{"formula": "bare amorphous InGaZnO4", "case": "intact adsorbed AlMe2(OiPr), coverage 0.86 per nm²", "xc": "r2SCAN on r2SCAN+rVV10 geometries", "remark": "one small patch, and a learned potential made the glass", "shift of the vacuum level by the adsorbate (relative to the adsorbate-free surface) [eV]": -0.38}